Computed values

With rev-vdW-DF2, we obtain for intermetallic MnFeCo2Ni8 (Fmm2, no. 42) (remark: doubtful: it includes the strain energy of another functional's geometry) an energy of mixing from FeCoNi4 and MnCoNi4 in the Pmm2 structure of -3.303 meV/atom.